orthorhombic V$_{5}$B$_{6}$ (Cmmm) was studied in isotropic Eliashberg theory in r2SCAN, where its isotropic Eliashberg T$_{c}$ equals 0.0 K.

monoclinic BaN (C2/m) was studied in isotropic Eliashberg theory in r2SCAN, where its isotropic Eliashberg T$_{c}$ equals 0.8 K.

Within isotropic Eliashberg theory in r2SCAN, rhombohedral Zr$_{4}$N$_{3}$ (R$\bar{3}$m) is found to have an isotropic Eliashberg T$_{c}$ of 6.4 K.

tetragonal TaZrC$_{2}$ (P4/mmm) was studied in isotropic Eliashberg theory in r2SCAN, where its isotropic Eliashberg T$_{c}$ equals 6.1 K.